r²SCAN gives Cu in an interstitial position in hafnium oxide (HfO₂) in P4₂/nmc, No. 137 (remark: this charge state isn't settled) a shortest Cu–O bond length, q = +3 of 1.94 Å, a shortest Cu–O bond length, q = +2 of 1.94 Å, a shortest Cu–O bond length, q = -1 of 2.03 Å and a shortest Cu–O bond length, q = -2 of 2.02 Å.